First-principles data

wurtzite ZnO doped with 33.3% Mg on the cation sites, 0 GPa, Zn₃₂Mg₁₆O₄₈ quasirandom supercell, single configuration / r2SCAN+rVV10 (remark: not checked against measurements) / k_t² 12.8 %
wurtzite AlN with Lu on 16.7% of the cation sites, (0001) film at -1% biaxial strain, one quasi-random Al40Lu8N48 cell / PBEsol (remark: the same calculation in r2SCAN+rVV10 missed its lab check) / k_t² 8.9 %
wurtzite Al₀.₆₇Sc₀.₃₃N doped with 8.33% B on the cation sites, (0001) thin film under +1% biaxial strain, one quasirandom Al₂₈Sc₁₆B₄N₄₈ supercell / PBEsol (remark: the same calculation in r2SCAN+rVV10 missed its lab check) / k_t² 23.8 %
wurtzite Al0.75Sc0.25N with Hf on 12.5% of the cation sites and compensating vacancies on 4.17% of the cation sites, stress-free, one quasi-random Al28Sc12Hf6N48 cell / LDA (remark: the same calculation in r2SCAN+rVV10 missed its lab check) / k_t² 31.2 %
wurtzite AlN co-doped with Mg (12.5% of cation sites) and Zr (12.5% of cation sites), 0 GPa, Al₃₆Mg₆Zr₆N₄₈ quasirandom supercell, single configuration / PBEsol (remark: the same calculation in r2SCAN+rVV10 missed its lab check) / k_t² 19.7 %
wurtzite ZnO doped with 16.7% Mg on the cation sites, (0001) thin film under +2% biaxial strain, one quasirandom Zn₄₀Mg₈O₄₈ supercell / LDA (remark: not checked against measurements) / k_t² 16.1 %
wurtzite Al₀.₇₅Sc₀.₂₅N doped with 2.08% In on the cation sites, 0 GPa, Al₃₅Sc₁₂InN₄₈ quasirandom supercell, single configuration / PBEsol (remark: the same calculation in r2SCAN+rVV10 missed its lab check) / k_t² 16.6 %
wurtzite AlN with Fe on 4.17% of the cation sites, stress-free, one quasi-random Al46Fe2N48 cell / LDA (remark: the same calculation in r2SCAN+rVV10 missed its lab check) / k_t² 7.4 %